Calculations on SrCu2SiSSe3 (space group P1) with MACE-MPA-0 (machine-learned potential) yield a bulk modulus of 37 GPa.
Calculations on PdOsSb (space group F-43m) with HSE06 yield a bulk modulus of 185 GPa.